Simulation summary

According to transition-state theory on r2SCAN+rVV10, the reaction O-InMe2* + glycol → O-InMe(OCH2CH2OH)* + CH4 (co-reactant's ligand exchange; following O-H* + InMe3 → O-InMe2* + CH4; the grafted In is bonded to one O and one OH of the surface) on (101)-oriented alpha-cristobalite SiO2 with a silanol number of 4.9 OH/nm2 (all single silanols) (lateral cell size 1.63 nm²) (remark: this method missed its lab check on barriers) has a log10(kf/s⁻¹) at 100 °C starting from the adsorbed pre-reaction complex of -0.9, a log10(kf/s⁻¹) at 200 °C starting from the adsorbed pre-reaction complex of 1.8, a log10(kf/s⁻¹) at 300 °C starting from the adsorbed pre-reaction complex of 3.6 and a log10(kf/s⁻¹) at 400 °C starting from the adsorbed pre-reaction complex of 4.9.